DFT results

MgV2N3 [No. 193] was studied in r2SCAN meta-GGA, where its volume equals 9 Å^3/atom.
Within r2SCAN meta-GGA, WMoSe4 [No. 51] is found to have a high-frequency dielectric constant ε∞ (r2SCAN) of 12.56.
Within PBEsol+U, on the structure from r²SCAN+U, of the electrons alone, at long wavelengths, FeTi4Ge2TaO16 [C2/m] is found to have a refractive index n of 2.583 and a double refraction of 0.285.
Within HSE06 with spin-orbit coupling where it matters, at 300 K, In2Se3 [No. 8] (carriers: both) is found to have a HSE06 electron DOS mass of 1.14 mₑ and a HSE06 hole DOS mass of 2.48 mₑ.
Mg4ZnGe4Te9 [R3m] was studied in r²SCANh, where its ΔHf equals -0.5 eV/atom.
NaBaBr3 [Pnma] was studied in r2SCAN meta-GGA, where its bulk elastic modulus equals 27 GPa.
Within r2SCAN meta-GGA, Sr2Te5Cl2 [No. 63] is found to have a lowest principal plasma energy of 0.01 eV, a ratio of the second-largest to the largest principal plasma energy of 0.99, a solar-weighted absorptance of a planar surface of 34 %, a T_vis (daylight, 10 nm thick film) of 76 %, a plasmonic FOM (−Re ε/Im ε) at 633 nm of 5.37 and an optical reflectance for 633 nm light of 68 %.
galena (PbS) [Fm-3m] was studied in optB86b-vdW, where its ΔHf equals -0.6 eV/atom. As measured, it has a formation enthalpy of -98 kJ/mol (298 K).
Within phonons at Γ and the response to a field (r²SCAN), LaScTe3 [Pnma] (temperature: 600, bands: hse06, carriers: electrons, doping: 19) is found to have a static dielectric constant εs (AMSET input) of 23.5 and an effective energy of the polar optical phonons of 23 meV.
Within r2SCAN meta-GGA, C40 TiSi2(10-11) surface is found to have an electron work function of 4.6 eV. In experiments on TiSi2 (Fddd), the work function is 4 eV.
K3CuO2 [No. 92] was studied in r²SCAN+U, where its shear modulus of elasticity equals 13 GPa and its Young's modulus (Y) equals 35 GPa.
Within DFT (PBEsol), Li2Y2MgHfZr3N8 [No. 156] is found to have a bulk resistivity at room temperature of 31 micro-ohm cm.
Within r²SCAN+rVV10, Rb7NbBi2Sb2 [No. 4] (temperature: 300) is found to have a lattice thermal conductivity along the most conductive direction at 300 K (BTE, r2SCAN) of 0.29 W/mK, a κL (avg., isotopically pure, 300 K, r2SCAN-BTE) of 0.28 W/mK, a proportion of heat-carrying phonon scattering due to four-phonon interactions in an r2SCAN BTE calculation at 300 K of 10.1 %, a phonon MFP at 50% of cumulative κL at 300 K from the Boltzmann transport equation with r2SCAN of 13.8 nm, a lattice thermal conductivity κa at 300 K from r2SCAN BTE calculations of 0.27 W/mK and a component of the lattice thermal conductivity tensor along b at 300 K (DFT-r2SCAN, BTE) of 0.29 W/mK.
BaW6Br3Cl11 [No. 4] was studied in HSE06 hybrid DFT, where its theoretical band-gap energy equals 4.3 eV.
Bi2Ti2O7 [No. 144] was studied in r²SCANh, where its total (electronic + ionic) dielectric constant equals 99. As measured, Bi2Ti2O7 (Fd-3m) has a static permittivity of 104.
Within r²SCAN+D4, Zr2CI2(0001) surface [No. 156] is found to have a surface energy γ of 0.1 J/m^2.